DFT results

C49 TiSi2 (Cmcm, #63), +4.5% [001] uniaxial strain, lateral dimensions fixed
functional: hybrid DFT (HSE06)
remark: without LO-TO splitting
top zone-centre optical mode: 429 cm^-1

Sr4AsP11 (P1, #1), in the Ba4AsP11 lattice
functional: DFT (r2SCAN)
remark: without LO-TO splitting
top zone-centre optical mode: 453 cm^-1

CdHgSTe (Cm, #8)
functional: DFT (r2SCAN)
remark: without LO-TO splitting
top zone-centre optical mode: 272 cm^-1

RbSiH2 (C2, #5)
functional: DFT-PBEsol
remark: without LO-TO splitting
top zone-centre optical mode: 1877 cm^-1

ZnTa2O6 (P42/mnm, #136)
functional: DFT (r2SCAN)
remark: without LO-TO splitting
top zone-centre optical mode: 891 cm^-1

Hf2SnSiO8 (Cmm2, #35)
functional: PET-OMat-S (machine-learned potential)
remark: without LO-TO splitting
top zone-centre optical mode: 787 cm^-1

HgZn3S4 (Cm, #8)
functional: MACE-MPA-0 (machine-learned potential)
remark: without LO-TO splitting
top zone-centre optical mode: 304 cm^-1

Sn2PbSi5 (P-42m, #111), -1.5% strain applied along the [001] axis
functional: GFN1-xTB (tight binding)
remark: without LO-TO splitting
top zone-centre optical mode: 420 cm^-1